{"formula": "α-cristobalite SiO2(101) with 4.9 single silanols per nm²", "case": "etch step (*CH2)SiF3 + HF(g) → *CH3 + SiF4(g) (HF breaking the last Si-C back bond), 1.63 nm² cell", "xc": "transition-state theory on HSE06-D3(BJ)//r2SCAN+rVV10", "remark": "r2SCAN+rVV10 missed its lab check on barriers", "log10 of the rate of crossing the barrier in s⁻¹ (from the gas at 1 Torr, per free site, 25 °C)": -20.8, "log10 of the rate of crossing the barrier in s⁻¹ (from the gas at 1 Torr, per free site, 250 °C)": -11.0, "log10 of the rate of crossing the barrier in s⁻¹ (from the gas at 1 Torr, per free site, 600 °C)": -5.7, "log10 of the rate constant of crossing the barrier in s⁻¹ (from the adsorbed state, 25 °C)": -20.0, "log10 of the rate constant of crossing the barrier in s⁻¹ (from the adsorbed state, 250 °C)": -6.3, "log10 of the rate constant of crossing the barrier in s⁻¹ (from the adsorbed state, 600 °C)": 1.0}